{"formula": "bare TiN(100) surface", "case": "surface N atom (bonded to 5 Ti, and to Hf of the adsorbate; level with the adsorbate-free surface's top heavy atom) beside intact adsorbed Hf(OMe)4, coverage 0.86 per nm²", "xc": "r²SCAN+rVV10", "shortest N–Ti bond length [angstrom]": 2.09, "largest bonded N–Ti distance [angstrom]": 2.24, "substrate–adsorbate bond distance d(N–Hf) [angstrom]": 1.98}